compound	system	functional	remark	energy relative to AbBcA BaCcB stacking [meV per unit cell]	interlayer spacing between the facing atomic planes [Å]
bilayer of α-In2Se3 (fourfold side up) on α-In2Se3 (fourfold side down) midway between AbBcA BaCcB and AbBcA CbAaC stacking	ε_xx = ε_yy = +2%, atomic planes listed from the bottom, A/B/C for anions and a/b/c for cations	rev-vdW-DF2	not checked against measurements; sensitive to the choice of valence shells	27.38	3.026